{"compound": "CoIr5", "space_group": "Amm2", "system": "90° spiral magnetic order", "method": "BLYP", "mean density of states in a window of roughly ±0.4 eV centred on EF [states/eV per atom]": 1.434, "largest single-site spin moment (m_max) [μ_B]": 1.558}
{"compound": "Ru3AlCo3", "space_group": "R3m", "system": "-1.2% uniaxial strain along [0001]", "method": "GGA-PBEsol", "remark": "not the ground state", "mean transverse normal strain [%]": 0.283}
{"compound": "Mg7Sn", "space_group": "Fm-3m", "system": "ε_biax = +3% in the (001) plane", "method": "GGA-PBEsol", "mean density of states in a window of roughly ±0.2 eV centred on EF [states/eV per atom]": 0.416, "E_strained − E_unstrained [meV per atom]": 6.777, "half-trace of the in-plane stress tensor (compression negative) [GPa]": 1.307}
{"compound": "Be3Mg3SeTe5", "space_group": "P3m1", "method": "HSEsol", "computed band gap [eV]": 2.68}